Calculated properties

Within r²SCAN, Si at the W Σ3 (112) symmetric tilt GB with [1-10] tilt axis (bcc) (Γ = 1/0.74 atoms/nm²) (remark: not checked against measurements) is found to have a free-surface segregation energy from a substitutional site in bulk W (negative if bound) (solute at its most stable site on either fracture surface) of -2.21 eV.